Computed values

DFT (r2SCAN) gives Ga4 Ge1 La2 Pd3 (P-4m2) an unscreened Drude plasma energy of 4.07 eV, a minimum Drude plasma frequency over polarization directions of 2.46 eV, a lowest plasmon excitation energy of 12.96 eV, a plasmonic quality factor −ε1/ε2 at 633 nm of 0.37, a solar absorptance of an opaque sample of 38 % and a daylight transmission at 10 nm thickness of 28 %. r2SCAN+U+rVV10 predicts that Ag2 Br6 Cu1 (P21/c) has an Ag 4d PDOS per atom integrated over occupied states of 9.6, a normalized first moment of the occupied Ag 4d projected density of states about EF of -3.63 eV, a Cu 3d PDOS per atom integrated over occupied states of 9.5, a normalized first moment of the occupied Cu 3d projected density of states about EF of -3.66 eV, a Br 4p PDOS per atom integrated over occupied states of 5.4 and a normalized first moment of the occupied Br 4p projected density of states about EF of -2.35 eV.